DFT results

DFT-HSE06 predicts that the (11-20) facet of AlGeP (space group #156) (3.9 Å film) has an ionisation energy of 5.61 eV.
HSE12 gives the (010) facet of ZrTi4Ir (space group #12) (4.5 Å film) a workfunction of 4.21 eV.
DFT-r2SCAN gives the (100) surface of Ta2RuPt (space group I4/mmm) (4.0 Å film) a mean nearest-neighbor separation of 2.646 Å, a z_max − z_min of the slab's atomic positions of 2.348 Å and a minimum nearest-neighbour distance of 2.628 Å.
DFT-PBEsol gives HfAu5Zn4 (space group #123) an average volume per atom of 16.0 Å^3/atom.
DFT (LDA) predicts that Ag3Au5Sn (space group Imm2) (remark: doubtful: it includes the strain energy of another functional's geometry) has an alloy formation enthalpy from the I4/mmm parent compounds Ag8Sn and Au8Sn of -45.05 meV per atom.
DFT (LDA) gives Ni2AlSi2Ge (space group #4) (remark: doubtful: it includes the strain energy of another functional's geometry) a formation energy per atom of -0.46 eV per atom.
DFT-PBEsol predicts that YMnAl3 (space group #221) has a bulk modulus of 94 GPa.
WC gives Na3WO3F3 (space group #146) (remark: doubtful: it includes the strain energy of another functional's geometry) a formation energy per atom of -2.54 eV per atom.
SCAN+rVV10 gives Ta2Ru5As (space group Pbam) a mean density of states in a window of roughly ±0.4 eV centred on E_F of 0.432 states/eV per atom.
BLYP gives Al substituting for Ni in MnNiSn (space group #216) (1 in 8) (remark: doubtful) a mean density of states in a window of roughly ±0.4 eV centred on E_F of 0.456 states/eV per atom.
DFT (LDA) gives a neutral In-on-Sc antisite in Sc3FeIn3Ge2 (space group #157) (27-atom cell, from the pure elements) (remark: doubtful: it includes the strain energy of another functional's geometry) a defect formation energy of 2.27 eV.
AM05 predicts that the (001) surface of CaZnSn (space group Pnma) (7.9 Å film) has a mean density of states in a window of roughly ±0.2 eV centred on E_F of 0.207 states/eV per atom.
r²SCAN+rVV10 gives a neutral Ge-on-Co antisite in La5Co2Ge (space group #69) (32-atom cell, from the pure elements) a defect formation energy of -2.45 eV.
DFT-PBEsol gives a neutral Fe-on-Th antisite in ThFe2Si2 (space group #139) (25-atom cell, from the pure elements) a defect formation energy of 4.74 eV.
DFT-r2SCAN predicts that a (101) film of Fe4CoSi (about 11 Å thick (on the ordered crystal's own axes), with Os for the outermost Fe) has a mean density of states in a window of roughly ±0.2 eV centred on E_F of 0.553 states/eV per atom, a spin polarisation in the vicinity of the Fermi level of -20.68 % and a largest on-site spin moment of 2.994 μB.
DFT-HSE06 gives the (100) facet of ordered Sn0.25Ge0.75 (space group #5) (16.7 Å film, hydrogen-capped) a theoretical bandgap energy of 0.88 eV.